Pb4SnSeTe4 in R-3m; PBEsol; average volume per atom: 31.9 Å3/atom